Simulation summary

[DFT (r2SCAN)] monoclinic HfO2 (P21/c), Ba on Hf's site next to Sn on Hf's site (remark: the host may rearrange around Ba_Hf–Sn_Hf(+1); a lower state of Ba_Hf–Sn_Hf(+1) may be missing; the host may rearrange around Ba_Hf(+1); a lower state of Ba_Hf(+1) may be missing): association energy (positive means attraction) for (Ba(Hf)-Sn(Hf))¹⁺ formed from Ba(Hf)¹⁺ + Sn(Hf)⁰ = 0.56 eV
[DFT (r2SCAN)] hafnium zirconate (HfZrO4) (Pc), defect pair of La on the Hf site and W on the Hf site, long-range-ordered alloy (remark: some electrons of La_Hf–W_Hf(-4) may be the host's own; some electrons of W_Hf(-3) may be the host's own): association energy (positive means attraction) for (La(Hf)-W(Hf))⁴⁻ formed from La(Hf)¹⁻ + W(Hf)³⁻ = 0.05 eV
[DFT (r2SCAN)] anatase titanium(IV) oxide, defect pair of Al on the Ti site and Mg on the Ti site: association energy (positive means attraction) for (Al(Ti)-Mg(Ti))³⁻ formed from Al(Ti)¹⁻ + Mg(Ti)²⁻ = -0.16 eV
[hybrid DFT (HSE06)] wurtzite AlN (P63mc), B on Al's site next to a vacancy of N (remark: B_Al–v_N can rearrange into a lower defect): association energy (positive means attraction) for (B(Al)-V(N))³⁺ formed from B(Al)⁰ + V(N)³⁺ = 2.11 eV, association energy (positive means attraction) for (B(Al)-V(N))²⁺ formed from B(Al)⁰ + V(N)²⁺ = 1.58 eV, association energy (positive means attraction) for (B(Al)-V(N))¹⁺ formed from B(Al)⁰ + V(N)¹⁺ = 1.09 eV, association energy (positive means attraction) for (B(Al)-V(N))⁰ formed from B(Al)⁰ + V(N)⁰ = 0.70 eV, association energy (positive means attraction) for (B(Al)-V(N))¹⁻ formed from B(Al)⁰ + V(N)¹⁻ = 0.73 eV
[hybrid DFT (HSE06)] diamond cubic elemental silicon (Fd-3m), defect pair of a substitutional B dopant and a substitutional Te dopant: association energy (positive means attraction) for E_F at the VBM = 0.92 eV, association energy (positive means attraction) for E_F at midgap = 0.92 eV, association energy (positive means attraction) for E_F at the CBM = 0.48 eV, association energy (positive means attraction) for neutral pair from neutral constituents = 1.62 eV
[hybrid DFT (HSE06)] monoclinic zirconium(IV) oxide, defect pair of Ca on the Zr site and Y on the Zr site: association energy (positive means attraction) for E_F at midgap = -0.31 eV, association energy (positive means attraction) for E_F at the CBM = -0.31 eV
[hybrid DFT (HSE06)] wurtzite GaN (P63mc), Be on Ga's site next to O on N's site: association energy (positive means attraction) for (Be(Ga)-O(N))⁰ formed from Be(Ga)¹⁻ + O(N)¹⁺ = 0.92 eV
[hybrid DFT (HSE06)] 4H-carborundum, defect pair of P on the C site and Sc on the Si site: association energy (positive means attraction) for (P(C)-Sc(Si))¹⁺ formed from P(C)¹⁺ + Sc(Si)⁰ = 0.43 eV, association energy (positive means attraction) for (P(C)-Sc(Si))⁰ formed from P(C)¹⁺ + Sc(Si)¹⁻ = 0.60 eV